Computed values

Compound	Space group	System	Functional	Volume [Å³/atom]
Hf1 O3 Zn1	No. 167	-	PBEsol	12
Hf2 Li4 Ta1 V1	No. 25	superlattice, 1/1 stacking	PBEsol	18